Simulation summary

Calculations on the reaction Ru(EtCp)(dmpd)* → Ru(cyclo[C(CHCH3)CHCHCHCH])(dmpd)* + H* on Ru(0001) (dmpd: 2,4-dimethylpentadienyl) with r²SCAN+rVV10//rev-vdW-DF2 (remark: the same calculation in rev-vdW-DF2 missed its lab check; an adsorbed state has a lower form, perhaps behind a barrier) yield an E$_{a}$ from the adsorbed reactant of 0.33 eV.